Zn2Au4YMg (space group R-3m, no. 166)
functional: MACE-MPA-0 (machine-learned potential)
energy of formation: -0.53 eV/atom

MnAs2F12 (space group P-1, no. 2)
functional: r²SCAN
remark: doubtful: it includes the strain energy of another functional's geometry
energy of formation: -2.41 eV/atom

La2Se3 (space group R-3c)
functional: PET-OMat-S (machine-learned potential)
energy of formation: -1.98 eV/atom
expt.: La2Se3 (I-43d): formation enthalpy = -933.5 kJ/mol

Na2CdSiSe4 (space group I-42m)
functional: HSE
energy of formation: -0.89 eV/atom